Calculated properties

ωB97M-V/SMD//B3LYP-D4 gives the solution-phase reaction Si(NH2)2(OSiH3)(NHSiH3) + H3PO4 → SiH3(NH2) + Si(NH2)2(OSiH3)(OP(O)(OH)2) with water as the solvent (1 M in pure H2O, no dissociation, no explicit solvent waters) (remark: checked against only a few measurements) a G(products) − G(reactants) at 25 °C of -57.2 kJ mol⁻¹ and an electronic energy of reaction of -71.2 kJ mol⁻¹. r²SCAN-D4/SMD//B3LYP-D4 predicts that the solution-phase reaction Si(NH2)4 + H2SO4 → NH3 + Si(NH2)3(OS(O)2(OH)) with water as the solvent (1 M in pure H2O, no dissociation, no explicit solvent waters) (remark: checked against only a few measurements) has a G(products) − G(reactants) at 25 °C of -133.1 kJ mol⁻¹. ωB97M-V/SMD//B3LYP-D4 gives the aqueous reaction HCl + Si(OH)4 → H2O + SiCl(OH)3 (undissociated molecules at 1 mol/L in pure water, no explicit solvent) (remark: checked against only a few measurements) a G(products) − G(reactants) at 25 °C of 9.7 kJ mol⁻¹ and an electronic energy of reaction of -2.0 kJ mol⁻¹. PBE0-D3(BJ)/SMD//B3LYP-D4 gives the aqueous-phase reaction between CH3C(O)OOH and Ge(OH)(GeH3)(SiH3)2 forming CH3COOH and Ge(OH)(GeH3)(SiH3)(OSiH3) (1 M in pure H2O, no dissociation, no explicit solvent waters) (remark: checked against only a few measurements) a G(products) − G(reactants) at 25 °C of -421.6 kJ mol⁻¹. LC-ωPBE-D3(BJ)/SMD//B3LYP-D4 predicts that the formation of Sn(OH)3(CH3) and Sn(OH)4 from H2O and Sn(OH)2(CH3)(OSn(OH)3) in an aqueous medium (1 M in pure H2O, no dissociation, no explicit solvent waters) (remark: checked against only a few measurements) has a G(products) − G(reactants) at 25 °C of -6.7 kJ mol⁻¹. DLPNO-CCSD(T)/CBS//B3LYP-D4 plus ωB97M-V/SMD solvation gives the aqueous reaction HF + H4O6Si2 (SMILES O[Si]1(O)O[Si](O)(O)O1) → Si(OH)3(OSiF(OH)2) (1 M in pure H2O, no dissociation, no explicit solvent waters) (remark: checked against only a few measurements; the continuum hydrates HF too weakly) a G(products) − G(reactants) at 25 °C of -114.0 kJ mol⁻¹. ωB97M-V/C-PCM//B3LYP-D4 gives the aqueous-phase reaction between HF and S(GeH3)(GeH2OH) forming GeH2F(OH) and SH(GeH3) (1 M in pure H2O, no dissociation, no explicit solvent waters) (remark: checked against only a few measurements) a G(products) − G(reactants) at 25 °C of -21.9 kJ mol⁻¹. DLPNO-CCSD(T)/CBS//B3LYP-D4 plus ωB97M-V/SMD solvation gives the aqueous-phase reaction between SiF2(NHSiH3)2 and H2O forming SiH3(NH2) and SiF2(OH)(NHSiH3) (1 M in pure H2O, no dissociation, no explicit solvent waters) (remark: checked against only a few measurements) a G(products) − G(reactants) at 25 °C of -32.8 kJ mol⁻¹. ωB97M-V/SMD//B3LYP-D4 predicts that the aqueous reaction HF + H16Si10 (SMILES [SiH2]1[SiH]2[SiH2][SiH]3[SiH2][SiH]1[SiH2][SiH]([SiH2]2)[SiH2]3) → H17FSi10 (SMILES F[SiH]1[SiH2][SiH]2[SiH2][SiH]([SiH3])[SiH2][SiH]([SiH2]1)[SiH2]2) (undissociated molecules at 1 mol/L in pure water, no explicit solvent) (remark: checked against only a few measurements; the continuum hydrates HF too weakly) has a G(products) − G(reactants) at 25 °C of -56.3 kJ mol⁻¹ and an electronic energy of reaction of -82.7 kJ mol⁻¹. ωB97M-V/C-PCM//B3LYP-D4 gives the aqueous-phase reaction between HF and SiH(OH)3 forming SiF(OH)3 and H2 (1 M in pure H2O, no dissociation, no explicit solvent waters) (remark: checked against only a few measurements) a G(products) − G(reactants) at 25 °C of -127.5 kJ mol⁻¹. LC-ωPBE-D3(BJ)/SMD//B3LYP-D4 gives the formation of SiF(NH2)3 and SiH3(NHSiH3) from HF and Si(NH2)3(N(SiH3)2) in an aqueous medium (1 M in pure H2O, no dissociation, no explicit solvent waters) (remark: checked against only a few measurements; the continuum hydrates HF too weakly) a G(products) − G(reactants) at 25 °C of -79.3 kJ mol⁻¹. LC-ωPBE-D3(BJ)/SMD//B3LYP-D4 predicts that the aqueous reaction Si(OH)(NH2)3 + H2O → NH3 + Si(OH)2(NH2)2 (undissociated molecules at 1 mol/L in pure water, no explicit solvent) (remark: checked against only a few measurements) has a G(products) − G(reactants) at 25 °C of -48.1 kJ mol⁻¹. DLPNO-CCSD(T)/CBS//B3LYP-D4 plus ωB97M-V/SMD solvation predicts that the aqueous-phase reaction between H2O2 and Ge(OH)(GeH3)3 forming H2O and Ge(OOH)(GeH3)3 (1 M in pure H2O, no dissociation, no explicit solvent waters) (remark: checked against only a few measurements) has a G(products) − G(reactants) at 25 °C of -0.5 kJ mol⁻¹. ωB97M-V/C-PCM//B3LYP-D4 predicts that the aqueous-phase reaction between CH3C(O)OOH and Si(GeH3)2(OSiH3)2 forming CH3COOH and Si(GeH3)(OGeH3)(OSiH3)2 (1 M in pure H2O, no dissociation, no explicit solvent waters) (remark: checked against only a few measurements) has a G(products) − G(reactants) at 25 °C of -471.4 kJ mol⁻¹. ωB97M-V/C-PCM//B3LYP-D4 gives the aqueous-phase reaction between H2O2 and SiH(GeH3)3 forming H2O and Si(OH)(GeH3)3 (1 M in pure H2O, no dissociation, no explicit solvent waters) (remark: checked against only a few measurements) a G(products) − G(reactants) at 25 °C of -394.5 kJ mol⁻¹. r²SCAN-D4/SMD//B3LYP-D4 gives the formation of Hf(OH)3(NH2) and HfCl(OH)3 from HCl and Hf(OH)3(NHHf(OH)3) in an aqueous medium (1 M in pure H2O, no dissociation, no explicit solvent waters) (remark: checked against only a few measurements) a G(products) − G(reactants) at 25 °C of -103.7 kJ mol⁻¹. LC-ωPBE-D3(BJ)/SMD//B3LYP-D4 gives the aqueous-phase reaction between Si(OH)2(CH3)(OSiH3) and HF forming CH4 and SiF(OH)2(OSiH3) (1 M in pure H2O, no dissociation, no explicit solvent waters) (remark: checked against only a few measurements; the continuum hydrates HF too weakly) a G(products) − G(reactants) at 25 °C of -126.3 kJ mol⁻¹. PBE0-D3(BJ)/SMD//B3LYP-D4 gives the aqueous reaction HF + H14OSi9 (SMILES O[Si]12[SiH2][SiH]3[SiH2][SiH]([SiH2][SiH]1[SiH2]3)[SiH2]2) → H15FOSi9 (SMILES O[Si]1(F)[SiH2][SiH]2[SiH2][SiH2][SiH2][SiH]([SiH2]2)[SiH2]1) (1 M in pure H2O, no dissociation, no explicit solvent waters) (remark: checked against only a few measurements; the continuum hydrates HF too weakly) a G(products) − G(reactants) at 25 °C of -84.9 kJ mol⁻¹. r²SCAN-D4/SMD//B3LYP-D4 gives the aqueous-phase reaction between CH3C(O)OOH and Ge(GeH3)4 forming CH3COOH and Ge(GeH3)3(OGeH3) (1 M in pure H2O, no dissociation, no explicit solvent waters) (remark: checked against only a few measurements) a G(products) − G(reactants) at 25 °C of -316.9 kJ mol⁻¹. PBE0-D3(BJ)/SMD//B3LYP-D4 predicts that the aqueous reaction CH3COOH + In(OH)2(AsH2)(H2O) → In(OH)2(OC(O)(CH3))(H2O) + AsH3 (1 M in pure H2O, no dissociation, no explicit solvent waters) (remark: checked against only a few measurements) has a G(products) − G(reactants) at 25 °C of 24.4 kJ mol⁻¹. r²SCAN-D4/SMD//B3LYP-D4 predicts that the aqueous-phase reaction between NH2OH and SiH2(SiH3)2 forming SiH(ONH2)(SiH3)2 and H2 (1 M in pure H2O, no dissociation, no explicit solvent waters) (remark: checked against only a few measurements) has a G(products) − G(reactants) at 25 °C of -38.4 kJ mol⁻¹. DLPNO-CCSD(T)/CBS//B3LYP-D4 plus ωB97M-V/SMD solvation gives the aqueous reaction HBr + Ga(OH)2(OGa(OH)2(H2O))(H2O) → GaBr(OH)2(H2O) + Ga(OH)3(H2O) (undissociated molecules at 1 mol/L in pure water, no explicit solvent) (remark: checked against only a few measurements) a G(products) − G(reactants) at 25 °C of -36.8 kJ mol⁻¹. r²SCAN-D4/SMD//B3LYP-D4 predicts that the aqueous-phase reaction between H2O2 and SiH(SiH3)3 forming H2O and Si(OH)(SiH3)3 (1 M in pure H2O, no dissociation, no explicit solvent waters) (remark: checked against only a few measurements) has a G(products) − G(reactants) at 25 °C of -387.7 kJ mol⁻¹. ωB97M-V/SMD//B3LYP-D4 gives the formation of GeF(OH)3 and Ge(OH)4 from HF and Ge(OH)3(OGe(OH)3) in an aqueous medium (1 M in pure H2O, no dissociation, no explicit solvent waters) (remark: checked against only a few measurements; the continuum hydrates HF too weakly) a G(products) − G(reactants) at 25 °C of -29.3 kJ mol⁻¹ and an electronic energy of reaction of -16.0 kJ mol⁻¹.